DFT results

Within ωB97M-V//ωB97X-D3(BJ), gaseous SbH2 (name: antimony dihydride) is found to have a change in the cation's energy on relaxing from the neutral's geometry of 0.00 eV and a change in the anion's energy on relaxing from the neutral's geometry of 0.00 eV.

a substrate-free Hf0.5Zr0.5O2 film with a thickness of 8 cation layers, cut parallel to the (101) plane of the polar Pca21 crystal (polar axis c, Hf and Zr in alternate planes, with 3 × (O replaced by NH) on each face per 37 Å² cell) was studied in HSE06 on r2SCAN+rVV10 geometries (remark: not checked against measurements; it may have no barrier to the lower form; sensitive to the arrangement of H; only metastable; the k-mesh can miss a band edge), where its electron affinity (from the bulk band edge, polarization's positive face) equals 0.08 eV and its electron affinity (from the bulk band edge, polarization's negative face) equals 2.08 eV.

Within HSE06, Pt replacing Si in β-silicon nitride (charge +1, spin 1/2, about Cs symmetry, nucleus: N with 2 Si at 1.72 to 1.74 Å and 1 Pt at 1.96 Å, 1.96 Å from the atom with the most spin, mean of 2 alike) is found to have an isotropic ¹⁴N hyperfine coupling a of 3.73 MHz, an axial ¹⁴N hyperfine coupling b (A∥ = a + 2b) of 8.44 MHz, a quadrupole coupling eQVzz/h of ¹⁴N of 3.81 MHz, a field-gradient asymmetry η of 0.83, a net spin on the atom (in its Voronoi cell) of 0.137 electrons and a net s spin on the atom (in its PAW sphere) of 0.003 electrons.

Within optB88-vdW//rev-vdW-DF2, the elementary step cyclo[C(CC)CHCH(O)CHCHCH]* + O* -> cyclo[C(CC)CCH(O)CHCHCH]* + OH* on the Mo(111) surface (remark: not checked against measurements) is found to have a reaction energy (each species adsorbed separately) of 0.27 eV.

gas-phase fragmentation of the V(O)H3⁻ anion to VH3⁻ and atomic oxygen was studied in ωB97M-V//ωB97X-D3(BJ) (remark: not checked against measurements; unsure, as CCSD(T) disagrees), where its dissociation energy at 0 K equals 6.72 eV.

Within r2SCAN + T-matrix and Boltzmann transport, Zn replacing Ga in zinc-blende gallium antimonide (charge -1, no free-carrier scattering, 1e20 defects/cm³) (remark: this method missed its lab check on dopants that give free carriers; the defect's scattering is probably a little low) is found to have a lattice thermal conductivity at 300 K (with only the defect's force-constant change) of 32.8 W/(m K).

Si dangling-bond defect backed by Ge, O and Si, one each, near the interface of HfO2/SiO2 on Si0.5Ge0.5(001) strained to Si (0.7 Å into the Si0.5Ge0.5 from interface 1, the upper (001) face of Si0.5Ge0.5 against SiO2, total charge 0, reaction: Si• + H2 → Si-H + H) was studied in HSE06 + transition-state theory with a kT/h prefactor (remark: one path at one site in one model; the released atom ends up bonded, not free; this method missed its lab check), where its log10 of the zero-point-corrected forward rate per second (at 125 °C) equals 2.8, its log10 of the zero-point-corrected forward rate per second (at 400 °C) equals 7.2, its log10 of the zero-point-corrected reverse rate per second (at 125 °C) equals 5.8 and its log10 of the zero-point-corrected reverse rate per second (at 400 °C) equals 8.9.

Shear displacement of 1/3[1-100] across the (0001) slip plane in Re (rhenium) (No. 194) (under 3% compressive strain along the plane's normal, counting the work against that constant stress) was studied in RPBE on r2SCAN geometries (remark: not checked against measurements), where its unstable stacking fault energy (relaxed only along the normal) equals 753 mJ/m² and its fault energy after the whole slip (relaxed only along the normal) equals 221 mJ/m².

S at the Cu/SiO2 coincidence phase boundary, (111) plane of Cu against the O-terminated (0001) plane of α-quartz SiO2 (most stable site, one solute atom per 0.66 nm², matched at 4:1 surface cells, rotated by 0°, SiO2 strained by 2.8% and 2.8%) was studied in r2SCAN (remark: an idealized interface, with no sites tried inside the SiO2), where its shortest S-Cu distance from the solute equals 2.26 Å, its Bader charge of the S solute equals -0.77 e and its Voronoi volume of the S solute equals 13.7 Å³.

Within ωB97X-D3(BJ), gaseous HfCpMe3⁻ (doublet, anion of: (cyclopentadienyl)trimethylhafnium) (remark: the ion is at best metastable) is found to have a Hirshfeld charge on the Hf atom of 0.48 e, a Hirshfeld charge on the cyclopentadienyl ligand of -0.41 e, a Hirshfeld charge on each methyl ligand of -0.35 e, a Hirshfeld spin population on the Hf atom of 0.60, a Hirshfeld spin population on the cyclopentadienyl ligand of 0.29 and a Hirshfeld spin population on each methyl ligand of 0.04.

A Sn–H defect pair (Sn_Hf–H_i) in monoclinic hafnia (charge +1, C1 symmetry, local vibrational mode: the 2nd highest of 2, a bend or wag of H across its bond to O) was studied in RPBE at r2SCAN's lattice, where its harmonic wavenumber equals 943 cm-1.

A B–vacancy defect pair (B_Si–v_C) in 4H-silicon carbide (4H polytype, charge 0, spin 1/2, on the hexagonal site of C and the quasi-cubic site of Si, about Cs symmetry, nucleus: C with 4 Si at 1.88 Å, 1.88 Å from the atom with the most spin, mean of 2 alike) was studied in PBEsol on HSE06 geometries, where its isotropic ¹³C hyperfine coupling a equals 8.57 MHz, its axial ¹³C hyperfine coupling b (A∥ = a + 2b) equals 3.30 MHz and its net spin on the atom (in its Voronoi cell) equals 0.036 electrons.

AlCl3 on the fluorinated (001) surface of monoclinic ZrO2 carrying 7.5 bridging F atoms per nm² (coverage 0.93 per nm², intact) was studied in r2SCAN+rVV10, where its deformation energy of the surface equals 0.71 eV, its deformation energy of the adsorbate equals 0.76 eV, its interaction energy of the deformed adsorbate and surface equals -3.79 eV, its nonlocal dispersion term of the adsorption energy equals -0.41 eV, its zero-point energy change on adsorption equals 0.04 eV and its highest harmonic wavenumber of the adsorbate equals 763 cm-1.

Within optB88-vdW on rev-vdW-DF2 geometries, an ordered monolayer of the alkyne C6H10 (R-C≡CH → RCC* + ½ H2, R = butyl) on clean TiN(100) (3.74 molecules per nm², 1 per cell) (remark: not checked against measurements) is found to have a reaction energy per molecule (from the uncoated surface and the gas, negative if favourable) of -0.90 eV.

the gas-phase reaction Ru(CH2CHCH2)2(cod) → Ru(CH2CHCH2)2 + cod (cod: 1,5-cyclooctadiene) was studied in a collision-limit estimate on ωB97M-V//PBE0-D3(BJ) with Lindemann falloff (remark: not checked against measurements; unsure, as CCSD(T) disagrees; a ground state's spin is unsure), where its log10 of an upper bound on the rate constant in s⁻¹ (300 °C, in 100 Pa of N2) equals 0.8.

The band of the antisymmetric deformation of SiH3 bonded to Ge (2 modes per cell) at the reacting site after the step SiH4(g) → SiH3* + H* (at two bonded surface atoms (bare Ge and bare Ge)) on H-terminated Si(110) (apart from the reaction site) (1.3 nm² cell) was studied in rev-vdW-DF2 (remark: the product may have lower forms), where its harmonic wavenumber (intensity-weighted mean) equals 905 cm-1.

the gas-phase dissociative ionization e⁻ + Mo(CO)4(CNMe) → Mo(CO)3(CNMe)⁺ + CO + 2 e⁻ (CNMe: methyl isocyanide) was studied in ωB97M-V//ωB97X-D3(BJ) (remark: not checked against measurements; far from the other functionals), where its thermochemical threshold energy at 0 K equals 8.39 eV.

Within rev-vdW-DF2, substitutional Pd on one Si site 0.6 Å below the Si-terminated C54-TiSi2(111) surface (axes a < b < c) (remark: this method missed its lab check on pure metals; the clean surface is partly reconstructed; metastable, as a structure with a displaced host atom lies lower) is found to have a substitution energy (Pd taken from solid Pd, Si returned to solid Si) of 0.52 eV and a segregation energy (from the like site 4.4 Å deep, negative if this site is favored) of -0.18 eV.

gaseous VO(OiPr)3⁻ (doublet, anion of: triisopropoxooxovanadium) was studied in ωB97X-D3(BJ), where its shortest V-O distance (center to ligand) equals 1.603 Å, its longest V-O distance (center to ligand) equals 1.883 Å, its smallest O-V-O angle equals 97 degrees and its largest O-V-O angle equals 117 degrees.

polar o-HfO2 with 6.25% of the cations replaced by Sr and 3.12% of the O sites left vacant as compensation ((001) film at 0% biaxial strain, one quasi-random Hf30Sr2O62 cell, single domain, axis 1 the long one and 3 along the polarization as counted from fluorite) was studied in r2SCAN (remark: not checked against measurements), where its elastic constant C11 equals 346 GPa, its elastic constant C22 equals 358 GPa, its elastic constant C33 equals 366 GPa, its elastic constant C23 equals 117 GPa, its elastic constant C13 equals 105 GPa and its elastic constant C12 equals 131 GPa.

Within r2SCAN+rVV10, Ca-V co-doped wurtzite AlN with 8.33% Ca and 4.17% V on the cation sites (stress-free, one quasi-random Al42Ca4V2N48 cell) (remark: not checked against measurements) is found to have a lattice constant a of 3.165 Å and a lattice constant c of 5.021 Å.

Within harmonic transition-state theory on r2SCAN+rVV10//rev-vdW-DF2, the decomposition of adsorbed Al(N(CH3)2)2F to adsorbed Al(N(CH3)2)F and adsorbed N(CH3)2 on the Al-terminated (110) surface of γ-TiAl (remark: the same calculation in rev-vdW-DF2 missed its lab check on barriers; the slab's lower magnetic state isn't used) is found to have a log10 of the forward rate constant in s⁻¹ (200 °C) of 2.1, a log10 of the forward rate constant in s⁻¹ (300 °C) of 4.1, a log10 of the forward rate constant in s⁻¹ (400 °C) of 5.5, a log10 of the backward rate constant in s⁻¹ (300 °C, per site at unit coverages) of 6.7 and a log10 of the reaction probability per collision from the gas (300 °C) of 0.0.

CH2CHCHCCH2* dissociation to CH2CCHCCH2* and H* on NiSi(010) with mixed Ni/Si termination (indexed with b < a < c) was studied in optB88-vdW//rev-vdW-DF2 (remark: the same calculation in rev-vdW-DF2 missed its lab check; only an estimate, as no saddle converged), where its activation barrier from the adsorbed reactant equals 1.10 eV and its energy of the transition state relative to the gas-phase reactant equals -2.17 eV.

An In atom (bonded to 5 O at 2.08 to 2.26 Å) in amorphous In-Zn oxide (In:Zn = 5:1) (defect-free, quenched sample 1) was studied in r2SCAN with semicore states (remark: such values missed their lab check, which had only other elements; a learned potential made the glass), where its quadrupole coupling C_Q of ¹¹⁵In equals 335 MHz.